{"formula": "monoclinic BeHBO3", "sg": "P21", "xc": "r²SCAN", "crystal density [g/cm^3]": 2.72, "energy relative to the most stable decomposition products [meV/atom]": 5, "atomization energy per atom [eV/atom]": 5.80}
{"formula": "tetragonal PdRu5Th2C2", "sg": "P4/mmm", "case": "spin polarization neglected", "xc": "r2SCAN+rVV10", "crystal density [g/cm^3]": 12.18, "atomization energy per atom [eV/atom]": 6.88, "DOS at the Fermi level [per eV per atom]": 0.585}
{"formula": "tetragonal In5Mg2Eu", "sg": "P4/mmm", "xc": "PBE", "crystal density [g/cm^3]": 6.35, "energy relative to the most stable decomposition products [meV/atom]": 12, "atomization energy per atom [eV/atom]": 2.31, "DOS at the Fermi level [per eV per atom]": 0.57}
{"formula": "cubic GaNaRb2F6", "sg": "Fm-3m", "xc": "r²SCAN", "crystal density [g/cm^3]": 4.26, "energy relative to the most stable decomposition products [meV/atom]": -57, "atomization energy per atom [eV/atom]": 4.16}